DFT results

formula	space group	system	theory	remark	result
Sc3As2Se	C2/c	-	DFT (LDA)	-	DOS within ~0.4 eV of EF 0.357 states/eV per atom
orthorhombic Ge2Ni4Si2Ti3	Immm	-	WC	-	DOS within ~0.4 eV of EF 0.564 states/eV per atom
Sr2Cu2O5	Pbam	-3% uniaxial strain along [001]	r2SCAN+D3(BJ)	-	DOS within ~0.4 eV of EF 0.314 states/eV per atom; ΔE vs. the undeformed cell 6.167 meV per atom; uniaxial stress (tension positive) -5.798 GPa
monoclinic Mo8NbW2	C2/m	(001) biaxial strain, ε = +1.2%	DFT (PBEsol)	-	DOS within ~0.4 eV of EF 0.576 states/eV per atom; ΔE vs. the undeformed cell 5.499 meV per atom; mean in-plane stress σ∥ (positive = tensile) 5.085 GPa
monoclinic MnS2Se2V2	C2/m	UUD spin structure	MGGAC	-	DOS within ~0.4 eV of EF 0.591 states/eV per atom; degree of spin polarisation around EF 8.41 %; maximum atom-resolved spin moment 3.844 μB
Ta2OsIr2NiZn2	C222	at 5 GPa	MVS	-	DOS within ~0.4 eV of EF 0.396 states/eV per atom
orthorhombic Al3Ga3Ir2Rh4	Pmmm	+2.4% uniaxial strain parallel to [100]	HSE12	doubtful: the average over energy may be far from the value at the Fermi level itself, and can even change the other way	DOS within ~0.4 eV of EF 0.210 states/eV per atom
monoclinic Ag8In3	C2/m	shear strain of +1.2% between the [100] and [010] directions	BEEF-vdW	-	DOS within ~0.4 eV of EF 0.280 states/eV per atom
4Hb-S2Ta	-	+1.5% uniaxial strain parallel to [1-100]	DFT (LDA)	-	DOS within ~0.4 eV of EF 0.535 states/eV per atom
Sc6GeTe3Se2	C2/m	-	DFT (r2SCAN)	-	DOS within ~0.4 eV of EF 0.517 states/eV per atom; polycrystalline shear modulus in the Voigt-Reuss-Hill approximation 46.34 GPa; Hill Young's modulus EH 114.9 GPa; Voigt-Reuss-Hill Poisson ratio ν_VRH 0.240; isotropic aggregate VP 5.051 km s⁻¹; polycrystalline transverse sound velocity 2.956 km s⁻¹
trigonal Co7Cu5	P3m1	-	DFT (r2SCAN)	-	DOS within ~0.4 eV of EF 0.648 states/eV per atom; degree of spin polarisation around EF -56.72 %; maximum atom-resolved spin moment 1.925 μB
trigonal CrHf2N6Nb3	P3m1	-	DFT (PBEsol)	-	DOS within ~0.4 eV of EF 0.405 states/eV per atom; degree of spin polarisation around EF -3.45 %; maximum atom-resolved spin moment 1.888 μB
orthorhombic AgCuNi12Zn2	Cmmm	(001) biaxial strain, ε = -2.25%	DFT (PBEsol)	-	DOS within ~0.4 eV of EF 1.321 states/eV per atom; degree of spin polarisation around EF -40.96 %; maximum atom-resolved spin moment 0.465 μB; ΔE vs. the undeformed cell 11.54 meV per atom; mean in-plane stress σ∥ (positive = tensile) -7.534 GPa
Mo2Se3Te	Cm	-	r2SCAN+D3(BJ)	-	DOS within ~0.4 eV of EF 0.247 states/eV per atom; ΔE relative to the Pm configuration 29.65 meV per atom
orthorhombic N8Ta5Zr3	Amm2	-	hybrid DFT (HSE06)	-	DOS within ~0.4 eV of EF 0.268 states/eV per atom
tetragonal Li3MgPd18Re2	I4mm	-	r2SCAN+rVV10	-	DOS within ~0.4 eV of EF 0.902 states/eV per atom
SnSi5	P-3m1	-	DFT (PBEsol)	-	DOS within ~0.4 eV of EF 0.226 states/eV per atom
orthorhombic MgMn3Ni3Y5	Imm2	at the lattice parameters of MgSc5Mn3Ni3	DFT (r2SCAN)	-	DOS within ~0.4 eV of EF 0.791 states/eV per atom; degree of spin polarisation around EF -40.28 %; maximum atom-resolved spin moment 3.429 μB
VNiAs	Pnma	+2% uniaxial strain along [100]	DFT (PBEsol)	-	DOS within ~0.4 eV of EF 0.843 states/eV per atom; ΔE vs. the undeformed cell 2.070 meV per atom; uniaxial stress (tension positive) 2.880 GPa
orthorhombic FeMnNiPt	Pmmm	3 GPa	DFT (PBEsol)	-	DOS within ~0.4 eV of EF 0.918 states/eV per atom; maximum atom-resolved spin moment 3.047 μB
orthorhombic MoO3Sr	-	(001) biaxial strain, ε = +1.6%	DFT (r2SCAN)	-	DOS within ~0.4 eV of EF 0.388 states/eV per atom; ΔE vs. the undeformed cell 5.989 meV per atom; mean in-plane stress σ∥ (positive = tensile) 4.768 GPa
triclinic C12H8N2Te4	P-1	(001) biaxial strain, ε = +2%	MS0	-	DOS within ~0.4 eV of EF 0.079 states/eV per atom
HfMo3W2N6	P3m1	-	hybrid DFT (HSE06)	-	DOS within ~0.4 eV of EF 0.304 states/eV per atom
tetragonal Fe6IrPtTi8	I4/mmm	(110) biaxial strain, ε = -2%	r2SCAN+rVV10	-	DOS within ~0.4 eV of EF 0.758 states/eV per atom